Simulation summary

Na2Ti3O7 in P21/m by r²SCANh (remark: the highest of several in any direction) => LO phonon frequency at Γ 977 cm^-1
MgAl2O4 spinel in Fd-3m by PBE (remark: the highest of several) => LO phonon frequency at Γ 813 cm^-1
ZnCr2O4 in Fd-3m by B3LYP (remark: the highest of several) => LO phonon frequency at Γ 700 cm^-1
YbTe in Fm-3m by vdW-DF2 (remark: the same as its TO mode, since it is a metal in this method) => LO phonon frequency at Γ 92.9 cm^-1; vs measured: zone-centre LO phonon 145 cm⁻¹ (IR)
YAG (Y3Al5O12) in Ia-3d by r²SCANh (remark: the highest of several) => LO phonon frequency at Γ 867 cm^-1
Ruddlesden-Popper Sr2TiO4 in I4/mmm by PBEsol (remark: the highest of several in any direction) => LO phonon frequency at Γ 724 cm^-1
orthorhombic PdSe2 in Pbca by r²SCAN0 (remark: the highest of several in any direction) => LO phonon frequency at Γ 268 cm^-1
rock-salt AgF in Fm-3m by LDA (remark: the same as its TO mode, since it is a metal in this method) => LO phonon frequency at Γ 211 cm^-1; vs measured: zone-centre LO phonon 9.6 THz (NaCl structure)
CdCl2 in R-3m by r²SCAN+D4 (remark: the highest of several in any direction) => LO phonon frequency at Γ 237 cm^-1
rock-salt LaS by rev-vdW-DF2 (remark: the same as its TO mode, since it is a metal in this method) => LO phonon frequency at Γ 264 cm^-1
matlockite-type BiOCl by PBE+D3 (remark: the highest of several in any direction) => LO phonon frequency at Γ 516 cm^-1
rock-salt NbC in Fm-3m by BEEF-vdW (remark: the same as its TO mode, since it is a metal in this method) => LO phonon frequency at Γ 514 cm^-1
spinel HgCr2S4 by PBE+U (remark: the highest of several) => LO phonon frequency at Γ 357 cm^-1
TbMnO3 in Pnma by PBEsol (remark: the highest of several in any direction) => LO phonon frequency at Γ 675 cm^-1
spinel ZnFe2O4 by PBE0 (remark: the highest of several) => LO phonon frequency at Γ 647 cm^-1
1T-ZrS2 by PBEsol (remark: the highest of several in any direction) => LO phonon frequency at Γ 342 cm^-1
NaCl-type YbS by LDA (remark: the same as its TO mode, since it is a metal in this method) => LO phonon frequency at Γ 254 cm^-1; vs measured: zone-centre LO phonon 272 cm⁻¹ (IR)
cubic spinel CdCr2O4 by revPBE (remark: the highest of several) => LO phonon frequency at Γ 606 cm^-1
alpha-MoO3 in Pnma by r²SCAN+rVV10 (remark: the highest of several in any direction) => LO phonon frequency at Γ 1061 cm^-1
1T-ZrSe2 in P-3m1 by BLYP (remark: it relaxed far from the starting structure; the highest of several in any direction) => LO phonon frequency at Γ 235 cm^-1
zircon-type LuVO4 by PBE+D3 (remark: the highest of several in any direction) => LO phonon frequency at Γ 944 cm^-1
trippkeite CuAs2O4 by BLYP (remark: it relaxed far from the starting structure; the highest of several in any direction) => LO phonon frequency at Γ 708 cm^-1
Nb3Br8 in R-3m by r²SCAN+D4 (remark: the highest of several in any direction; with PBEsol+U's ε∞) => LO phonon frequency at Γ 301 cm^-1
Bi2Mo2O9 in P21/c by PBE+U (remark: the highest of several in any direction) => LO phonon frequency at Γ 901 cm^-1
pyrochlore La2Hf2O7 in Fd-3m by PBE0 (remark: the highest of several) => LO phonon frequency at Γ 655 cm^-1
rock-salt EuS by rev-vdW-DF2 (remark: the same as its TO mode, since it is a metal in this method) => LO phonon frequency at Γ 213 cm^-1; vs measured: zone-centre LO phonon 266 cm⁻¹ (300 K)
CuFeS2 in I-42d by HSE06 (remark: the highest of several in any direction) => LO phonon frequency at Γ 396 cm^-1
NiWO4 in P2/c by revPBE+D3 (remark: D3 may have made this false; the highest of several in any direction) => LO phonon frequency at Γ 830 cm^-1
layered LiCoO2 by HSE06+D3 (remark: the highest of several in any direction) => LO phonon frequency at Γ 758 cm^-1
tarapacaite (K2CrO4) by PBE (remark: the highest of several in any direction) => LO phonon frequency at Γ 956 cm^-1
Mn3O4 in I41/amd by PBEsol+U, on the crystal relaxed again in that, with a U of 3.9 eV on Mn (remark: the highest of several in any direction) => LO phonon frequency at Γ 672 cm^-1
α-Na2IrO3 by HSE06+D3 (remark: the highest of several in any direction) => LO phonon frequency at Γ 645 cm^-1